With DD-PBE0, we obtain for interstitial fluorine in amorphous indium zinc oxide (In:Zn = 1:2) (fluoride site at q = -1, F–Zn bond lengths 1.97, 2.05 and 2.40 Å, E_F at the CBM, referenced to ½F2) (remark: a learned potential made the glass; not checked against measurements; one site in one model) a formation energy (charge -1) of -3.14 eV.

Calculations on Me-amd adsorbed on Al/Co-terminated CoAl(110) (Me-amd: N,N'-dimethylacetamidinate) with rev-vdW-DF2 (remark: this method missed its lab check) yield a formation energy (against CH4(g), NH3(g) and H2(g)) of 2.82 eV.

Calculations on CHCC on Rh(211) with RPBE//rev-vdW-DF2 (remark: the same calculation in rev-vdW-DF2 missed its lab check) yield a formation energy (against CH4(g) and H2(g)) of 4.40 eV.

With rev-vdW-DF2, we obtain for CH2C(ads) on TiN(100) with N/Ti termination (remark: this method missed its lab check) a formation energy (against CH4(g) and H2(g)) of 3.25 eV.